Computed values

Compound, Symmetry, lab value, Theory, Remark, Result
OsYbO₃, "Cmcm, no. 63", -, DFT-r2SCAN, -, DOS at E_F 1.01 per eV per atom
Mo₄GaLi₂Cs₃O₁₆, "I4̄2d, no. 122", -, DFT-r2SCAN, -, effective hole mass parallel to the ab plane 41 mₑ
V₂Ta₂C₃, "C2/m, no. 12", -, DFT-r2SCAN, -, Bader partial charge averaged over Ta sites 1.68 e; Bader partial charge averaged over V sites 1.24 e; Bader partial charge averaged over C sites -1.94 e
PtNiGeO₆, "P3̄1c, no. 163", -, r2SCAN+U, -, Ge quadrupolar coupling magnitude 15.0 MHz; maximum germanium nuclear quadrupole resonance (NQR) frequency 2.51 MHz; V_zz at the O nucleus -6.96 ×10²¹ V/m²; asymmetry parameter η of the O EFG tensor 0.98; O quadrupolar coupling magnitude 4.31 MHz; maximum oxygen nuclear quadrupole resonance (NQR) frequency 1.14 MHz
Au₃Pd₂Y₃, "P6̄2m, no. 189", -, DFT-r2SCAN, -, small-sphere absorption in water over the 400–700 nm range 22 μm²/μm³; small-sphere absorption in water over the 700–1350 nm range 6.8 μm²/μm³
Y₆Si₂SeS₃, "C2/m, no. 12", -, DFT-r2SCAN, -, Y 4d PDOS at E_F (states/eV/Y atom) 0.43; Si 3p PDOS at E_F (states/eV/Si atom) 0.12; Se 4p PDOS at E_F (states/eV/Se atom) 0.066; S 3p PDOS at E_F (states/eV/S atom) 0.051
Ga₃Hf₅B, "P6₃/mcm, no. 193", -, DFT-r2SCAN, -, reflectance at 450 nm 50 %; reflectance at 550 nm 50 %; reflectance at 633 nm 54 %; reflectance at 650 nm 54 %
Al₂PdHf, "Cmcm, no. 63", -, DFT-r2SCAN, -, density of states at the Fermi level with spin-orbit coupling 0.33 per eV per atom
Sc3PdCu2, P-3m1, -, DFT-r2SCAN, -, atomic volume 17 Å3/atom
ZrRh6Ge4, P-6m2, -, DFT-r2SCAN, -, Zr 4d PDOS at E_F (states/eV/Zr atom) 0.56; Rh 4d PDOS at E_F (states/eV/Rh atom) 0.45; Ge 4s PDOS at E_F (states/eV/Ge atom) 0.039; Ge 4p PDOS at E_F (states/eV/Ge atom) 0.14
Ni(O2)Cl, P-1, -, r2SCAN+U+rVV10, -, mean Ni Bader volume 9.3 Å3; mean Cl Bader volume 24.7 Å3; mean O Bader volume 11.4 Å3
GaMg₃, "Pm3̄m, no. 221", -, DFT-r2SCAN, -, lightness (L*) 92; CIELAB a* 2; colour coordinate b* 1; CIELAB chroma 2
Sc5Ga2Ge2, Cmce, -, DFT-r2SCAN, -, number of electrons in occupied 3d states per Sc atom 1.8; occupied Sc 3d band center relative to the Fermi level -1.47 eV; number of electrons in occupied 4s states per Ga atom 1.2; occupied Ga 4s band center relative to the Fermi level -6.29 eV; number of electrons in occupied 4p states per Ga atom 2.7; occupied Ga 4p band center relative to the Fermi level -1.78 eV
GaAgRuLa₂, "P2₁/m, no. 11", -, DFT-r2SCAN, -, reflectance at 450 nm 54 %; reflectance at 550 nm 56 %; reflectance at 633 nm 57 %; reflectance at 650 nm 57 %
NaLiMnTe2, P3m1, -, r2SCAN+rVV10 shifted to the HSE06 gap, -, calculated excess of the optical onset over the energy gap 0.18 eV; direct absorption edge (α = 10 μm⁻¹) 3.14 eV; direct absorption coefficient at 589 nm 0.00 per μm; maximum theoretical PV efficiency for a 0.5-micrometer-thick absorber (direct absorption only) 7.0 %
NH₄Y(SO₄)₂·H₂O, "P2₁/c, no. 14", -, DFT-r2SCAN, -, V_zz at the N nucleus -0.94 ×10²¹ V/m²; asymmetry parameter η of the N EFG tensor 0.60; N quadrupolar coupling magnitude 0.467 MHz; maximum nitrogen nuclear quadrupole resonance (NQR) frequency 0.419 MHz; V_zz at the Y nucleus -2.48 ×10²¹ V/m²; asymmetry parameter η of the Y EFG tensor 0.68
NpB₃H₁₂, "Fm3̄c, no. 226", -, DFT-r2SCAN, -, number of electrons in occupied 6d states per Np atom 1.6; band center ε_6d − E_VBM of occupied Np states -5.25 eV; number of electrons in occupied 5f states per Np atom 4.3; band center ε_5f − E_VBM of occupied Np states -0.12 eV; number of electrons in occupied 2p states per B atom 2.6; band center ε_2p − E_VBM of occupied B states -4.09 eV
Al₃TiSc₂, "Imma, no. 74", -, DFT-r2SCAN, -, Bader partial charge averaged over Sc sites 1.26 e; Bader partial charge averaged over Ti sites 0.76 e; Bader partial charge averaged over Al sites -1.09 e
CrXeF6, P21/c, -, r2SCAN+U+rVV10, -, K_0 18 GPa
WFe2Pt3, P4/mmm, -, DFT-r2SCAN, "metallic, and in good metals electrons carry most of the heat", ratio of bulk modulus to shear modulus 1.99; longitudinal acoustic velocity 4.87 km/s; shear sound velocity 2.67 km/s; average sound speed v_avg 2.98 km/s; Debye temperature θ_D 365 K; theoretical minimum κ_L 0.96 W/(m K)
Pd₃GeAs, "Pmc2₁, no. 26", -, DFT-r2SCAN, -, lightness (L*) 78; CIELAB a* 2; colour coordinate b* 1; CIELAB chroma 2
PdNb₅Ti₆, "Immm, no. 71", -, DFT-r2SCAN, -, DOS at E_F 1.41 per eV per atom
Ga₂TeS₂, "I4₁md, no. 109", -, r2SCAN+rVV10 shifted to the HSE06 gap, -, refractive index at 589 nm (E ⊥ c) 2.65; c-axis refractive index at 589 nm 2.67
Nb₃LaO₉, "P2₁/m, no. 11", Nb3LaO9 (perovskite): band gap = 3.22 eV, GW (G0W0@r2SCAN), -, calculated band gap 4.1 eV